triclinic bismuth diselenide (BiSe2) (P-1, triclinic), at 1 GPa; rVV10 (remark: doubtful: the gap is so narrow that the bands may be inverted); electron effective mass 0.11 m_e
rhombohedral C5N4 (R3c, rhombohedral), +3% biaxial strain in the (11-20) plane; rev-vdW-DF2 (remark: doubtful); electron effective mass 2.35 m_e